We ran a learned potential on Lu2TaReN6 (Pc) (pair: Re Ta) and found that its ML-potential energy change for the most favourable interchange of two atoms (ML-relaxed cells, not DFT-relaxed) is -0.31 eV and its MLIP energy of the most stable alternative ordering relative to the crystal (smallest cells, or any cell if clearly below the crystal, relaxed with the MLIP but not DFT) is -21 meV/atom.